## La3As2Te (Immm, #71)
r2SCAN+rVV10 results
mean Bader charge on lanthanum atoms: 1.62 e
mean Bader charge on arsenic atoms: -1.76 e
mean Bader charge on tellurium atoms: -1.34 e

## Ag4Bi3InS8 (R-3m, #166)
r2SCAN meta-GGA results
mean Bader charge on silver atoms: 0.51 e
mean Bader charge on bismuth atoms: 1.33 e
mean Bader charge on indium atoms: 1.38 e
mean Bader charge on sulfur atoms: -0.92 e

## PdAg2Au3 (Fddd, #70)
r2SCAN meta-GGA results
mean Bader charge on palladium atoms: -0.06 e
mean Bader charge on silver atoms: 0.23 e
mean Bader charge on gold atoms: -0.13 e

## Sr2MgAsP (Cmc21)
r2SCAN+rVV10 results
mean Bader charge on strontium atoms: 1.41 e
mean Bader charge on magnesium atoms: 1.56 e
mean Bader charge on arsenic atoms: -2.15 e
mean Bader charge on phosphorus atoms: -2.23 e

## C5H3ClCuN2O2 (Pc, #7)
r2SCAN+rVV10 results
mean Bader charge on copper atoms: 1.14 e
mean Bader charge on carbon atoms: 0.81 e
mean Bader charge on oxygen atoms: -1.23 e
mean Bader charge on nitrogen atoms: -1.30 e
mean Bader charge on hydrogen atoms: 0.17 e
mean Bader charge on chlorine atoms: -0.64 e

## Y2AuSn (Amm2)
r2SCAN meta-GGA results
mean Bader charge on yttrium atoms: 1.71 e
mean Bader charge on gold atoms: -1.88 e
mean Bader charge on tin atoms: -1.54 e

## LaCu2As2O4Se2 (C2/m, #12)
r2SCAN meta-GGA results
mean Bader charge on lanthanum atoms: 2.26 e
mean Bader charge on copper atoms: 0.47 e
mean Bader charge on arsenic atoms: 1.57 e
mean Bader charge on oxygen atoms: -1.27 e
mean Bader charge on selenium atoms: -0.63 e

## RbAg4Cl7 (Immm)
r2SCAN+rVV10 results
mean Bader charge on rubidium atoms: 0.89 e
mean Bader charge on silver atoms: 0.74 e
mean Bader charge on chlorine atoms: -0.55 e

## Cs3Tl2InCl6 (C2/m, #12)
r2SCAN+rVV10 results
mean Bader charge on cesium atoms: 0.85 e
mean Bader charge on thallium atoms: 0.73 e
mean Bader charge on indium atoms: 0.78 e
mean Bader charge on chlorine atoms: -0.80 e

## HfZr2Se4 (C2/m, #12)
r2SCAN meta-GGA results
mean Bader charge on hafnium atoms: 1.82 e
mean Bader charge on zirconium atoms: 1.54 e
mean Bader charge on selenium atoms: -1.22 e

## Hf4NiSi (P4/mcc, #124)
r2SCAN meta-GGA results
mean Bader charge on hafnium atoms: 0.81 e
mean Bader charge on nickel atoms: -1.59 e
mean Bader charge on silicon atoms: -1.66 e

## CrSbI6 (C2, #5)
r2SCAN+U+rVV10 results
mean Bader charge on chromium atoms: 1.26 e
mean Bader charge on antimony atoms: 1.05 e
mean Bader charge on iodine atoms: -0.38 e

## Ca3CuAl3 (C2/m, #12)
r2SCAN meta-GGA results
mean Bader charge on calcium atoms: 1.32 e
mean Bader charge on copper atoms: -1.99 e
mean Bader charge on aluminum atoms: -0.66 e

## Y4CP (C2/c, #15)
r2SCAN+rVV10 results
mean Bader charge on yttrium atoms: 1.14 e
mean Bader charge on carbon atoms: -2.43 e
mean Bader charge on phosphorus atoms: -2.14 e

## Fe2MnSn (I4mm)
r2SCAN meta-GGA results
mean Bader charge on iron atoms: -0.02 e
mean Bader charge on manganese atoms: 0.38 e
mean Bader charge on tin atoms: -0.34 e

## TiWB (Fmmm)
r2SCAN meta-GGA results
mean Bader charge on titanium atoms: 1.29 e
mean Bader charge on tungsten atoms: 0.00 e
mean Bader charge on boron atoms: -1.29 e

## La2AgZn5 (Cmcm, #63)
r2SCAN meta-GGA results
mean Bader charge on lanthanum atoms: 1.44 e
mean Bader charge on silver atoms: -1.00 e
mean Bader charge on zinc atoms: -0.38 e

## Ti6WRu5 (Immm, #71)
r2SCAN meta-GGA results
mean Bader charge on titanium atoms: 1.38 e
mean Bader charge on tungsten atoms: -1.05 e
mean Bader charge on ruthenium atoms: -1.45 e

## ScNi6Ge4 (P-6m2, #187)
r2SCAN meta-GGA results
mean Bader charge on scandium atoms: 1.60 e
mean Bader charge on nickel atoms: -0.18 e
mean Bader charge on germanium atoms: -0.13 e

## La8PdGe2 (C2/m, #12)
r2SCAN meta-GGA results
mean Bader charge on lanthanum atoms: 0.71 e
mean Bader charge on palladium atoms: -1.91 e
mean Bader charge on germanium atoms: -1.90 e

## CuPtSbO6 (C2/c, #15)
r2SCAN+U results
mean Bader charge on copper atoms: 1.33 e
mean Bader charge on platinum atoms: 1.75 e
mean Bader charge on antimony atoms: 3.01 e
mean Bader charge on oxygen atoms: -1.02 e

## CaZn3Al (I4mm, #107)
r2SCAN meta-GGA results
mean Bader charge on calcium atoms: 1.39 e
mean Bader charge on zinc atoms: -0.64 e
mean Bader charge on aluminum atoms: 0.54 e

## SrHfO3 (P4/mbm, #127)
r2SCAN meta-GGA results
mean Bader charge on strontium atoms: 1.63 e
mean Bader charge on hafnium atoms: 2.68 e
mean Bader charge on oxygen atoms: -1.44 e

## Ba2(HF2)(PF6)F2 (P-1, #2)
r2SCAN meta-GGA results
mean Bader charge on barium atoms: 1.75 e
mean Bader charge on phosphorus atoms: 4.00 e
mean Bader charge on hydrogen atoms: 0.74 e
mean Bader charge on fluorine atoms: -0.82 e

## RbGa3Cl8 (C2/m, #12)
r2SCAN+rVV10 results
mean Bader charge on rubidium atoms: 0.89 e
mean Bader charge on gallium atoms: 1.37 e
mean Bader charge on chlorine atoms: -0.63 e

## C13H14O3S (P-1, #2)
r2SCAN+rVV10 results
mean Bader charge on carbon atoms: 0.17 e
mean Bader charge on hydrogen atoms: 0.10 e
mean Bader charge on oxygen atoms: -1.22 e
mean Bader charge on sulfur atoms: 0.08 e

## C18H16N4O2S (P1, #1)
r2SCAN+rVV10 results
mean Bader charge on carbon atoms: 0.30 e
mean Bader charge on hydrogen atoms: 0.13 e
mean Bader charge on oxygen atoms: -1.24 e
mean Bader charge on nitrogen atoms: -1.30 e
mean Bader charge on sulfur atoms: 0.30 e

## Ba8GaN2 (C2/m, #12)
r2SCAN+rVV10 results
mean Bader charge on barium atoms: 0.70 e
mean Bader charge on gallium atoms: -1.89 e
mean Bader charge on nitrogen atoms: -1.86 e

## Nb2Ru2In (Cmcm)
r2SCAN meta-GGA results
mean Bader charge on niobium atoms: 0.89 e
mean Bader charge on ruthenium atoms: -1.00 e
mean Bader charge on indium atoms: 0.22 e

## HfRhCuGa (F-43m, #216)
r2SCAN meta-GGA results
mean Bader charge on hafnium atoms: 1.65 e
mean Bader charge on rhodium atoms: -1.35 e
mean Bader charge on copper atoms: -0.39 e
mean Bader charge on gallium atoms: 0.08 e

## TaPd5Al4 (P4/mmm, #123)
r2SCAN meta-GGA results
mean Bader charge on tantalum atoms: 1.00 e
mean Bader charge on palladium atoms: -1.68 e
mean Bader charge on aluminum atoms: 1.85 e

## Tc2O5F4 (P21/c)
r2SCAN+rVV10 results
mean Bader charge on technetium atoms: 2.75 e
mean Bader charge on oxygen atoms: -0.62 e
mean Bader charge on fluorine atoms: -0.60 e